Simulation summary

gas-phase dissociation AsH(NMe2)⁻ → As(NMe2)⁻ + H by ωB97M-V//ωB97X-D3(BJ) (remark: not checked against measurements) => dissociation energy (T = 0 K) 3.00 eV
gas-phase reaction WCl4 → WCl3 + Cl by optB88-vdW//PBE0-D3(BJ) => molar reaction enthalpy at 298 K 382.9 kJ/mol
amorphous InGaZnO4 of low density (4.75 g/cm³), Ga atom (bonded to 4 O at 1.81 to 1.94 Å) (the lower in coupling of 2 such), defect-free, quenched sample 1 by HSE06 on r²SCAN geometries (remark: such values missed their lab check; a learned potential made the glass; the sign means little, as η is near 1) => ⁷¹Ga quadrupole coupling constant (C_Q) -22.5 MHz
gas-phase dissociative electron attachment e⁻ + Rh(acac)(C2H4)2 → Rh(C2H4)2⁻ + acac, acac: acetylacetonato by ωB97M-V//ωB97X-D3(BJ) (remark: not checked against measurements) => thermochemical reaction threshold ΔE(0 K) 2.72 eV
substitutional Ge_(1−x)N_x (Fd-3m, x = 3.12%, [N] = 1.4×10²¹ cm⁻³), periodic charge-neutral doping, pristine r2SCAN lattice constants, SOC not included, using the L-valley conduction band edge by DFT (r2SCAN) (remark: not checked against measurements; one dopant per cell can't show mixed charge states) => number of free carriers per dopant atom in the host bands 0.00
(Al, Ta) co-doped anatase TiO2 (2 Al_Ti + 2 Ta_Ti in 8 f.u.), relaxed to zero stress, lowest-energy configuration sampled, SG C222, axes as in ideal anatase, a ≤ b by DFT-LDA (remark: the same calculation in r2SCAN+rVV10 missed its lab check) => soft phonon frequency for polarization along a 229 cm-1, soft-mode frequency along the b axis 229 cm-1, ω_soft (E ∥ c) 373 cm-1, relative contribution of the soft mode to the lattice dielectric constant along a 0.26, Δε_soft/ε_ion along b 0.26, soft-mode fraction of the ionic dielectric constant along c 0.44
LaPd (Cmcm), (010) top surface, current in that plane and perpendicular to [100], single crystal with fully diffuse surfaces by r²SCAN + a Boltzmann size-effect model (remark: not checked against measurements; its bulk resistivity comes from a calculation that missed its lab check) => square-wire resistivity at 295 K and 5 nm linewidth 32.2 μΩ cm, square-wire resistivity at 295 K and 10 nm linewidth 24.4 μΩ cm, square-wire resistivity at 295 K and 20 nm linewidth 20.7 μΩ cm
amorphous Si2N2O surface terminated with 1.7 NH2, 3.4 OH and 3.4 NH groups per nm², reaction O-H* + Hf(NMe2)4 → O-Hf(NMe2)3* + HNMe2 (with further changes of bonds; Hf(NMe2)4 = tetrakis(dimethylamido)hafnium), A = 1.18 nm², P = 10 Pa by transition-state theory on rev-vdW-DF2//r²SCAN+rVV10 (remark: this method missed its lab check on sticking probabilities; its edge-sharing tetrahedra may be unusually reactive; one patch of a glass that a learned potential made; other bonds change too; the slab has a lower form; with estimated vibrations) => log10 of the reverse rate constant in s⁻¹ at 250 °C 5.4
adsorbed CF2O on Cu(111) by r²SCAN+rVV10//rev-vdW-DF2 (remark: the same calculation in rev-vdW-DF2 missed its lab check) => chemisorption or physisorption energy (negative if bound) -0.25 eV, formation energy w.r.t. H2O(g) + CH4(g) + HF(g) + H2(g) 2.75 eV
adsorbed SiH3N(C(CH3)(NCH3))(CH3) on δ-Ni2Si(100) (Ni termination, lattice parameters b < a < c) by r²SCAN+rVV10//rev-vdW-DF2 (remark: the same calculation in rev-vdW-DF2 missed its lab check; some starts fell apart, so it may be short-lived) => chemisorption or physisorption energy (negative if bound) -3.22 eV, formation energy w.r.t. CH4(g) + NH3(g) + SiH4(g) + H2(g) 1.65 eV
non-crystalline In-Ga oxide of metal composition In:Ga = 1:1, In atom (bonded to 5 O at 2.04 to 2.16 Å) (the lower in coupling of 2 such), pristine, quenched model 4 by r²SCAN with semicore states (remark: such values missed their lab check, which had only other elements; a learned potential made the glass; the sign means little, as η is near 1) => indium-115 quadrupolar coupling C_Q -192 MHz
zinc-doped TiO2 anatase (2 Zn in place of titanium and 2 vacant oxygen sites in 8 formula units), fully optimized lattice, most stable atomic arrangement found by DFT-LDA (remark: the same calculation in r2SCAN+rVV10 missed its lab check; the rutile cell is probably only metastable; the anatase cell is probably only metastable; the anatase cell is partly reconstructed; these methods wrongly put other TiO2 phases below rutile) => total energy with respect to the rutile phase -139.7 meV per formula unit
α-quartz SiO2(10-10) with 7.6 vicinal silanols per nm², etch step (*O)3Si(OH) + HF(g) → (*O)3SiF + H2O(g) (HF replacing OH, with a neighbouring group of the surface as the proton's relay), lateral cell size: 1.31 nm² by transition-state theory on rev-vdW-DF2//r²SCAN+rVV10 (remark: r2SCAN+rVV10 missed its lab check on barriers; a higher saddle may lie on the way) => log10 of the elementary-step rate per free surface site in s⁻¹ from the gas at p = 1 Torr and T = 25 °C -17.7, log10 of the elementary-step rate per free surface site in s⁻¹ from the gas at p = 1 Torr and T = 250 °C -9.2, log10 of the elementary-step rate per free surface site in s⁻¹ from the gas at p = 1 Torr and T = 600 °C -4.6, log base 10 of the per-second reaction rate constant of the adsorbed species at 25 °C -17.5, log base 10 of the per-second reaction rate constant of the adsorbed species at 250 °C -4.7, log base 10 of the per-second reaction rate constant of the adsorbed species at 600 °C 2.1
Sb4 cluster on freestanding monolayer MoS2 with one in 16 top S atoms missing, lowest-energy structure found, unreacted with the surface by rev-vdW-DF2 (remark: the same calculation in r2SCAN+rVV10 missed its lab check; each separated part has a vacancy of its own; a cluster changed between flat and heaped in this method; the flat form isn't level) => Eb/n relative to isolated adatoms (positive = attractive) -0.60 eV, detachment energy of one atom to an isolated adatom -0.04 eV, reaction energy for dissociation into adsorbed fragments of 2 and 2 atoms 1.09 eV
bare (0001) β-Si3N4, C atom (bonded to H and 2 C, and to N of the surface; C-C 1.55 to 1.57 Å, C-surface N 1.49 Å) of intact adsorbed aniline, surface coverage 0.67 nm⁻² by HSE06 ΔSCF on r²SCAN+rVV10 geometries (remark: its lab check passed, but had no case like this; the surface is metastable, as it has a lower form) => C 1s binding energy (referenced to the vacuum level of the adsorbate-free surface, calibrated to one measured line) 291.78 eV
single sulfur atom on a suspended graphene membrane with one six-membered ring removed and the 6 pore-rim atoms replaced by oxygen, permeation TS by r²SCAN+rVV10 (remark: within the noise) => harmonic wavenumber of the guest with the sheet held still (3rd highest mode, negative if imaginary) -52 cm-1